| Compound | Space group | System | Functional | Remark | Result |
|---|---|---|---|---|---|
| Ti2Ru3Ni2Al3 | P4mm | (110) surface, 4.3 Å film | r2SCAN | - | density of states N(E) averaged over approximately EF ± 0.2 eV 0.691 states/eV per atom |
| NbNi2 | P63/mmc | (10-10) surface, 12.3 Å film | HSE03 | - | E_vac − EF 4.13 eV |
| (11-20) Cr2RhN surface | R3m, No. 160 | film 8.0 angstroms in thickness | r2SCAN+rVV10 | - | surface energy per unit area 3.07 J/m² |
| (100) NdAuSb2 surface | P4/nmm, No. 129 | film 6.6 angstroms in thickness | PBEsol | - | density of states N(E) averaged over approximately EF ± 0.2 eV 1.496 states/eV per atom; spin polarization near EF 58.02 %; maximum spin magnetic moment on a single atom 3.341 μB |
| TeAsCl | P63mc | sheet, 2 layers | HSE06+D3(BJ) | - | average electron effective mass 0.20 m_0 |
| Cd5S2Se3 | Cm, No. 8 | - | AM05 | - | calculated largest gap near EF 0.588 eV; calculated electronic gap between occupied and empty levels 0.588 eV |
| ScCoCuIn | F-43m | neutral Cu vacancy, 32-atom cell | r2SCAN | doubtful | net spin magnetic moment per cell 12.36 μB |
| (11-20) SrCu3 surface | P6_3/mmc, No. 194 | film 10.4 angstroms in thickness | HSE06 | - | E_vac − EF 3.10 eV |
| LaPtAuGa2 | Cmme, No. 67 | iridium substitutional on platinum, 1/6 substitution | SG4 | doubtful: it includes the strain energy of another functional's geometry | ΔE_sub 0.86 eV |
| V2ReMoS8 | Pmm2, No. 25 | neutral vacant sulfur site (next to 2 Re and 1 V), vs. pure elements, 24 atoms/cell | HSE06 | doubtful: it includes the strain energy of another functional's geometry | formation energy E_f 2.91 eV |
| (010) Sc5As4Se surface | Immm, No. 71 | film 5.4 angstroms in thickness | r2SCAN+SOC | - | density of states N(E) averaged over approximately EF ± 0.2 eV 0.367 states/eV per atom |
| Y3Sc2In3N8 | Cm | Zr substituting for Sc (site 2 of 2), 1 in 4 | r2SCAN | - | ΔE_sub 0.30 eV |